According to PBEsol on r2SCAN+rVV10 geometries, a free-standing (001) slab of polar orthorhombic (Pca21) HfO2 with 6 cation layers (polar axis c, 1×2 cell, with 2 × (OH⁻ added on the positive face and H⁺ added on the negative face), doped with 2 N for O and 1 O vacancy per 52 Å² cell, dopants in the middle layers) (remark: not checked against measurements; the doped film is only metastable; includes a rearrangement of a face) has a nitrogen incorporation energy with uptake of NH3 and release of H2O of 2.739 eV per N.